Computed values

BaNd2Ti3O10 (space group #11) by DFT-r2SCAN (remark: it relaxed far from the starting structure) → ΔH_f -3.5 eV per atom